Simulation summary

PET-MAD-S 1.6 (machine-learned potential) run on Bi1 I6 In1 Rb2 (R3̄, No. 148), (112̄0) in-plane biaxial strain of -3.6% finished: energy relative to the unstrained cell = 3.427 meV/atom, mean in-plane stress, positive in tension = -0.654 GPa